DFT results

Crystal, Space group, System, Functional, Remark, Result
Pb2SnZnSe4, P4/mmm, -, PET-MAD-S 1.6 (machine-learned potential), -, shear modulus (Hill average) 23.56 GPa; Young's modulus (Hill average) 60.72 GPa; elastic constant C11 79.06 GPa; elastic constant C12 46.08 GPa; elastic constant C13 17.54 GPa; elastic constant C33 110.0 GPa
rhombohedral Mg₃Sn₂S₃Te₂, R3m, -, PET-OMAD-S (machine-learned potential), -, shear modulus (Hill average) 27.03 GPa; Young's modulus (Hill average) 69.55 GPa; Poisson's ratio (Hill average) 0.287; longitudinal speed of sound in a polycrystal 4.352 km/s; transverse speed of sound in a polycrystal 2.380 km/s; elastic Debye temperature 277.7 K
orthorhombic La₂CoSn, Pnma, -, MACE-MPA-0 (machine-learned potential), -, shear modulus (Hill average) 18.16 GPa; Young's modulus (Hill average) 47.94 GPa; Poisson's ratio (Hill average) 0.320; longitudinal speed of sound in a polycrystal 3.185 km/s; transverse speed of sound in a polycrystal 1.639 km/s; elastic Debye temperature 180.0 K
rhombohedral Ca₂NiPdO₆, R3, -, PET-OMat-S (machine-learned potential), -, shear modulus (Hill average) 49.99 GPa; Young's modulus (Hill average) 129.0 GPa; elastic constant C11 165.6 GPa; elastic constant C12 85.77 GPa; elastic constant C13 62.74 GPa; elastic constant C33 170.1 GPa
perovskite-type Mn₄C, Pm3̄m, -, DFT-r2SCAN, doubtful, shear modulus (Hill average) 39.89 GPa; Young's modulus (Hill average) 106.5 GPa; elastic constant C11 131.8 GPa; elastic constant C12 95.12 GPa; elastic constant C44 66.63 GPa; Poisson's ratio (Hill average) 0.335
BaSeP2O8, C2/m, -, MACE-MPA-0 (machine-learned potential), -, shear modulus (Hill average) 36.00 GPa; Young's modulus (Hill average) 91.35 GPa; Poisson's ratio (Hill average) 0.269; longitudinal speed of sound in a polycrystal 5.441 km/s; transverse speed of sound in a polycrystal 3.060 km/s; elastic Debye temperature 414.6 K
tetragonal TiMn₂Ga₅, I4/mmm, -, PET-OMat-S (machine-learned potential), -, shear modulus (Hill average) 59.02 GPa; Young's modulus (Hill average) 149.6 GPa; elastic constant C11 167.9 GPa; elastic constant C12 75.87 GPa; elastic constant C13 77.22 GPa; elastic constant C33 167.4 GPa
orthorhombic Mg₅TeSe₄, Immm, -, vdW-DF-cx, -, shear modulus (Hill average) 39.84 GPa; Young's modulus (Hill average) 96.54 GPa; Poisson's ratio (Hill average) 0.212; longitudinal speed of sound in a polycrystal 5.066 km/s; transverse speed of sound in a polycrystal 3.063 km/s
tetragonal Pd₂NiGa, P4/mmm, -, PET-OMat-S (machine-learned potential), -, shear modulus (Hill average) 57.75 GPa; Young's modulus (Hill average) 154.9 GPa; elastic constant C11 228.3 GPa; elastic constant C12 123.2 GPa; elastic constant C13 140.3 GPa; elastic constant C33 194.9 GPa
hexagonal Ti₄AuHgC₂, P6̄m2, -, PET-OMAD-S (machine-learned potential), -, shear modulus (Hill average) 67.96 GPa; Young's modulus (Hill average) 176.5 GPa; elastic constant C11 254.6 GPa; elastic constant C12 94.22 GPa; elastic constant C13 88.07 GPa; elastic constant C33 264.0 GPa
tetragonal Ti₂Fe₂Rh₂GaAl, P4̄m2, -, DFT-PBEsol, -, shear modulus (Hill average) 116.8 GPa; Young's modulus (Hill average) 297.0 GPa; elastic constant C11 373.5 GPa; elastic constant C12 134.4 GPa; elastic constant C13 141.5 GPa; elastic constant C33 366.9 GPa
CoPd4In, Cmmm, on the lattice of AuPd4In, PET-OMat-S (machine-learned potential), -, shear modulus (Hill average) 32.41 GPa; Young's modulus (Hill average) 87.68 GPa; Poisson's ratio (Hill average) 0.353; longitudinal speed of sound in a polycrystal 3.764 km/s; transverse speed of sound in a polycrystal 1.796 km/s; elastic Debye temperature 236.2 K
monoclinic Cs₂Ag₃I₂Br₃, C2/m, -, SevenNet-0 (machine-learned potential), -, shear modulus (Hill average) 3.77 GPa; Young's modulus (Hill average) 9.79 GPa; Poisson's ratio (Hill average) 0.297; longitudinal speed of sound in a polycrystal 1.686 km/s; transverse speed of sound in a polycrystal 0.907 km/s; elastic Debye temperature 88.75 K
tetragonal Ta₄RuCo₄Ni, P4/mmm, -, PET-OMat-S (machine-learned potential), -, shear modulus (Hill average) 58.79 GPa; Young's modulus (Hill average) 161.2 GPa; elastic constant C11 249.7 GPa; elastic constant C12 194.3 GPa; elastic constant C13 176.9 GPa; elastic constant C33 276.8 GPa
BeMg3Te4, P-4m2, -, SevenNet-0 (machine-learned potential), -, shear modulus (Hill average) 15.43 GPa; Young's modulus (Hill average) 41.33 GPa; elastic constant C11 67.51 GPa; elastic constant C12 25.20 GPa; elastic constant C13 35.17 GPa; elastic constant C33 59.43 GPa
tetragonal CoPt₂Ni₉, P4/mmm, -, MACE-MPA-0 (machine-learned potential), -, shear modulus (Hill average) 97.32 GPa; Young's modulus (Hill average) 254.2 GPa; elastic constant C11 304.3 GPa; elastic constant C12 175.7 GPa; elastic constant C13 176.7 GPa; elastic constant C33 301.0 GPa
tetragonal CaLaCo₄As₄, P4/mmm, -, SevenNet-0 (machine-learned potential), -, shear modulus (Hill average) 19.77 GPa; Young's modulus (Hill average) 55.54 GPa; elastic constant C11 161.8 GPa; elastic constant C12 86.00 GPa; elastic constant C13 87.72 GPa; elastic constant C33 89.75 GPa
tetragonal Sn₅S₄Se, I4/m, -, DFT-PBEsol, -, shear modulus (Hill average) 31.36 GPa; Young's modulus (Hill average) 80.07 GPa; elastic constant C11 131.4 GPa; elastic constant C12 32.51 GPa; elastic constant C13 14.45 GPa; elastic constant C33 151.6 GPa
orthorhombic CoNi₅Si₃, Amm2, -, MACE-MPA-0 (machine-learned potential), -, shear modulus (Hill average) 75.75 GPa; Young's modulus (Hill average) 201.1 GPa; Poisson's ratio (Hill average) 0.327; longitudinal speed of sound in a polycrystal 6.328 km/s; transverse speed of sound in a polycrystal 3.208 km/s; elastic Debye temperature 482.2 K
orthorhombic PdAu₅In₂, Pmm2, -, MACE-MPA-0 (machine-learned potential), -, shear modulus (Hill average) 18.48 GPa; Young's modulus (Hill average) 52.49 GPa; Poisson's ratio (Hill average) 0.420; longitudinal speed of sound in a polycrystal 3.011 km/s; transverse speed of sound in a polycrystal 1.118 km/s; elastic Debye temperature 142.8 K
monoclinic Mg₃Zn₃S₂Se₄, Cm, -, MACE-MPA-0 (machine-learned potential), -, shear modulus (Hill average) 20.16 GPa; Young's modulus (Hill average) 53.65 GPa; Poisson's ratio (Hill average) 0.330; longitudinal speed of sound in a polycrystal 4.632 km/s; transverse speed of sound in a polycrystal 2.331 km/s; elastic Debye temperature 269.0 K
Sc2S2Se, R3m, -, PET-OMAD-S+D3(BJ) (machine-learned potential), -, shear modulus (Hill average) 30.88 GPa; Young's modulus (Hill average) 76.19 GPa; elastic constant C11 119.2 GPa; elastic constant C12 26.32 GPa; elastic constant C13 19.90 GPa; elastic constant C33 72.13 GPa
tetragonal Sc₃Ru₂Ga, P4/mmm, -, MACE-MPA-0 (machine-learned potential), -, shear modulus (Hill average) 59.72 GPa; Young's modulus (Hill average) 151.5 GPa; elastic constant C11 215.0 GPa; elastic constant C12 66.61 GPa; elastic constant C13 66.95 GPa; elastic constant C33 159.7 GPa
orthorhombic LaScNb₂Si₂, Ima2, -, SevenNet-0 (machine-learned potential), doubtful: it relaxed to a cell whose proportions differ from the given one's by over 8%, shear modulus (Hill average) 17.23 GPa; Young's modulus (Hill average) 48.69 GPa; Poisson's ratio (Hill average) 0.412; longitudinal speed of sound in a polycrystal 4.526 km/s; transverse speed of sound in a polycrystal 1.747 km/s; elastic Debye temperature 214.2 K